1. cubic yttrium oxide, F_O–Al_Y complex, charge -1, on the Y site with 6 O at 2.25 to 2.33 Å, atom: Y with 5 O at 2.18 to 2.32 Å and 1 F at 2.28 Å, 2.3 Å from the defect: DFT (r2SCAN) Bader charge of Y (ground state) 2.22 e
2. amorphous oxide of In and Ga in the atomic ratio 1:2, O atom (bonded to 4 Ga; 3.45 Å from the defect) at interstitial H (charge +1; as a hydroxyl; nearest metals Ga at 2.5 Å, In at 2.6 Å, Ga at 2.6 Å, In at 2.7 Å and In at 2.9 Å): HSE06 on r2SCAN geometries (remark: such values missed their lab check; a learned potential made the glass) quadrupole coupling C_Q of ¹⁷O -3.34 MHz
3. reaction CH₃CH₂CH₂* → CH₃CH₂CH* + H* on Si-terminated ZrSi₂(021) (axes c < a < b): harmonic transition-state theory on RPBE//rev-vdW-DF2 log10 of the forward rate constant in s⁻¹ (200 °C) 2.3, log10 of the forward rate constant in s⁻¹ (300 °C) 4.2, log10 of the forward rate constant in s⁻¹ (400 °C) 5.5, log10 of the backward rate constant in s⁻¹ (300 °C, per site at unit coverages) 6.7
4. a-In–Ga–Zn–O with cation ratio In:Ga:Zn = 2:1:2, O atom (bonded to 4 In; 3.37 Å from the defect) at an O vacancy (charge +2; the missing O was bonded to 3 In; nearest metals In at 2.3 Å, In at 2.4 Å, In at 2.5 Å, Zn at 3.2 Å and In at 3.4 Å): LAK on r2SCAN geometries (remark: such values missed their lab check; a learned potential made the glass; includes a lasting rearrangement of the glass) quadrupole coupling C_Q of ¹⁷O -2.03 MHz
5. 5-fold site of α-AlF₃(011̄2), ligand transfer F* + SiCl4 → Cl* + SiFCl3, which hands Cl to a top Al atom (originally bonded to 5 F; already with 1 Cl in place of as many F), simulation cell with a 1.92 nm² cross-section parallel to the surface: r2SCAN+rVV10 (remark: not checked against measurements) energy of the most strongly bound state found (relative to the separated reactants) -1.31 eV
6. wurtzite aluminum nitride, Re_Al, charge -1, spin 5/2, about C3v symmetry, nucleus: Al with 4 N at 1.85 to 1.90 Å, 3.02 Å from the atom with the most spin, mean of 9 alike: DD-PBE0 on HSE06 geometries (remark: the isotropic part lacks core polarization) isotropic ²⁷Al hyperfine coupling a 3.23 MHz, axial ²⁷Al hyperfine coupling b (A∥ = a + 2b) -0.43 MHz
7. Cu2O (Pn-3m), Na on Cu's site next to interstitial H, charge +1, C1 symmetry, local vibrational mode: the highest of 6, mainly a stretch of O-H: DFT (r2SCAN) (remark: the structure may be metastable in r2SCAN) share of the mode's kinetic energy (on the defect's H) 0.94, share of the mode's kinetic energy (on an O 0.98 Å from the defect's H) 0.06, angle of the motion from a ⟨100⟩ direction (for the defect's H) 25 degrees
8. zinc-blende GaSb (F-43m), interstitial Cu, charge +1, no free-carrier scattering, 1e20 defects/cm³: r2SCAN + T-matrix and Boltzmann transport (remark: this method missed its lab check on dopants that give free carriers; the defect's scattering is probably a little low) lattice thermal conductivity at 200 K 32.8 W/(m K), lattice thermal conductivity at 400 K 18.2 W/(m K), lattice thermal conductivity at 600 K 12.2 W/(m K)
9. α-quartz germanium dioxide, Mg_Ge, spin state with total moment 1 μB for defect charge +1 and 0 μB for defect charge 0: DFT (r2SCAN) (remark: it has rearranged away from the named sites; the same atoms are lower as another defect; such barriers missed their lab check, and real ones can be far lower) classical capture barrier from the configuration-coordinate curves (electron capture at charge +1) 1.90 eV, Marcus capture barrier (electron capture at charge +1) 2.22 eV, Marcus capture barrier (hole capture at charge 0) 0.00 eV
10. MFM capacitor at V = 0 (film: Pca21 Hf₀.₅Zr₀.₅O₂ (001), both electrodes: TiN (111) with Ti termination), film: 8 cation layers of ordered alloy, electrodes: rock-salt TiN strained to film, model: abrupt and single-domain, P reference: cubic fluorite, top interface: 1/2 H added per outermost cation, P direction: away from top: RPBE on r2SCAN+rVV10 geometries (remark: not checked against measurements; the film became distorted at an interface; the reference film became distorted at an interface; includes any change in the interface's reconstruction) energy change from the stoichiometric interface (relative to H2 at 0 K, uncorrected) -0.36 eV per H added
11. monoclinic hafnium oxide, Ta_Hf–Sc_Hf complex, charge +1, spin 1/2, about C1 symmetry, nucleus: Ta with 7 O at 1.94 to 2.23 Å, part of the defect, 5.35 Å from the atom with the most spin: DD-PBE0 on HSE06 geometries (remark: transition-metal guests' couplings missed their lab check; the PAW potential made test molecules' isotropic parts too large; the isotropic part lacks core polarization) isotropic ¹⁸¹Ta hyperfine coupling a -0.28 MHz
12. layered hexagonal AlN alloyed with Y (33.3% of the cation sublattice), flat layers imposed, in-plane lattice fixed to that of wurtzite (0001) at +2% biaxial strain, one Al₃₂Y₁₆N₄₈ special quasirandom structure: r2SCAN+rVV10 volume per cation site 23.90 Å³, c/a ratio 1.389, mean in-plane stress (positive if tensile) -10.1 GPa
13. ZnSnO₃ in non-crystalline form, reaction Sn-O + HF → Sn-F + H-O of one molecule with one Sn-O bond, single 2.05 Å bond picked for low TS energy, attacked Sn 6-fold coordinated by O, leaving O 3-fold coordinated by Sn with its other bonds at 109° and 144° to this one: r2SCAN+rVV10 (remark: a learned potential made the glass; rough, as the saddle's unstable mode wasn't resolved; the attacked bond doesn't fully break; the energy may include a settling of the glass) zero-point correction to the transition-state energy (relative to the free gas and the empty glass) 0.02 eV
14. gas-phase formation of SiH₂ClCH₃ and CH₄ from SiHCl(CH₃)₂ and H₂ by protonolysis: CCSD(T)//ωB97X-D3(BJ) (remark: the same calculation in ωB97M-V missed its lab check on activation energies) activation enthalpy at 298 K (from separated reactants, singlet path) 289.1 kJ/mol
15. orthorhombic dicobalt silicide (Co₂Si) (Pnma), antisite disorder, order parameter η = 0.74 (η = 1 ordered, η = 0 random), parallel initial spins, ions fixed at their sites, isotropic average over directions: PBEsol + Kubo-Greenwood (remark: not checked against measurements; may be somewhat high, as the method gives the perfect crystal a resistivity too; the host has few or slow carriers, so it may be off severalfold; any ferromagnetism of this host is weak, and may not be real) residual resistivity of one spin channel alone (spin parallel to the starting moments) 250 μΩ cm, residual resistivity of one spin channel alone (spin antiparallel to the starting moments) 440 μΩ cm
16. [Pb(C₂H₃O₂)₂(H₂O)] (solvent: water), roughly square pyramidal, singlet, ligand bound by 4 carboxyl O; ligand, in any protonation state: acetate: B3LYP-D4/C-PCM with 12 explicit outer waters mean bond length from Pb to the ligand's carboxyl O 2.617 Å, mean bond length from Pb to water 2.507 Å, number of hydrogen bonds donated to the outer waters 2, number of hydrogen bonds accepted from the outer waters 5